| Crystal | Symmetry | Case | Functional | Remark | Result |
|---|---|---|---|---|---|
| Pb<sub>2</sub>Lu<sub>5</sub>Ta<sub>17</sub>O<sub>54</sub> | P1 | - | r2SCANh | - | computed band gap with spin-orbit coupling 2.32 eV; density 9.13 g/cm³; energy above competing phases 42 meV/atom |
| orthorhombic Ni<sub>4</sub>B<sub>3</sub> | - | (301) surface plane, no spin | DFT-PBEsol | - | surface energy 2.7 J/m2 |
| Pb2PtSe2 | P1 | - | DFT (r2SCAN) | - | shear modulus 11 GPa; Young's modulus 30 GPa |
| MoB<sub>2</sub>O<sub>4</sub> | I-42d | - | r2SCAN+U | - | formation energy -2.3 eV/atom |
| Lu<sub>2</sub>Hf<sub>2</sub>O<sub>7</sub> (lutetium hafnate) | Cm | - | a learned potential, on a structure that the potential relaxed and DFT didn't | - | volume by a learned potential, on a structure that it relaxed and DFT didn't 12.25 Å³ per atom; formation energy by a learned potential, on a structure that it relaxed and DFT didn't -3.937 eV per atom; energy above rivals by a learned potential, on a structure that it relaxed and DFT didn't 38 meV per atom |
| CsAt (caesium astatide) | Pm-3m | - | r2SCAN+rVV10 | - | bulk modulus 13 GPa |
| NiCr<sub>2</sub>O<sub>7</sub> (nickel(II) dichromate) | R-3 | - | r2SCAN+U | the magnetic order is undecided | net magnetic moment 0.1 μB/atom |
| CsRbIn<sub>2</sub>Sb<sub>2</sub>Te<sub>2</sub> | P-1 | - | r2SCAN+rVV10 | - | formation energy -0.7 eV/atom |
| Ba<sub>2</sub>Sr<sub>4</sub>Y<sub>3</sub>W<sub>6</sub>N<sub>18</sub> | C2/m | - | DFT (r2SCAN) | - | net magnetic moment 0.0 μB/atom |
| Mn<sub>3</sub>O<sub>2</sub>(TeO<sub>3</sub>)<sub>2</sub> | C2/m | - | r2SCAN+U+rVV10 | - | shear modulus 33 GPa; Young's modulus 84 GPa |
| Ni<sub>4</sub>SiTe<sub>7</sub> | P3m1 | (0001) surface plane, no spin | DFT (r2SCAN) | - | surface energy 0.1 J/m2 |
| CuGaAl | F-43m | (110) surface | DFT (r2SCAN) | - | surface energy 1.3 J/m2 |
| Fe<sub>14</sub>CoAl | Cmmm | - | DFT (r2SCAN) | - | bulk modulus 173 GPa |
| Sc7CrO12 | C2/c | - | hybrid DFT (HSE06) | the magnetic order is undecided | net magnetic moment 0.1 μB/atom |
| Tl<sub>3</sub>AgI<sub>4</sub> | Pmmn | (011) surface plane | r2SCAN+rVV10 | - | ionization energy 5.9 eV |
| CdZn<sub>4</sub>S<sub>5</sub> | I-4 | - | an optimally tuned hybrid (PBE-based) | - | tuned share of exact exchange at short range 30.5 %; spread of the Wannier function that it's tuned on 3.06 Å² |
| Na<sub>2</sub>Ni<sub>2</sub>Mo<sub>3</sub>O<sub>12</sub> | P2<sub>1</sub>2<sub>1</sub>2<sub>1</sub> | - | r2SCAN+U | - | shear modulus 36 GPa; Young's modulus 90 GPa |
| ScCoSi | Pnma | - | DFT (r2SCAN) | - | bulk modulus 127 GPa |
| Li<sub>2</sub>MgZn<sub>5</sub>In<sub>10</sub>Te<sub>4</sub>Se<sub>18</sub> | C2 | - | hybrid DFT (HSE06) | - | computed least direct gap 1.81 eV |
| FeCoNiGa | F-43m | - | DFT (r2SCAN) | - | volume 12 Å³/atom |
| CrWO<sub>6</sub> | P-1 | - | r2SCAN+U+rVV10 | - | shear modulus 41 GPa; Young's modulus 96 GPa |
| Ba<sub>4</sub>Sb<sub>2</sub>O | I4mm | - | hybrid DFT (HSE06) | - | computed least direct gap 1.20 eV |
| In4SnSe2S6 | Pmma | - | r2SCAN+rVV10 | - | volume 24 Å³/atom |
| W<sub>3</sub>TeS<sub>5</sub> | Pnma | - | hybrid DFT (HSE06) | - | computed band gap 1.8 eV |